Simulation summary

Sr6MgAl2 in Immm; DFT-r2SCAN; volume: 41.4 Å^3/atom
U2Mn12P7 in P-6; DFT-r2SCAN; volume: 14.0 Å^3/atom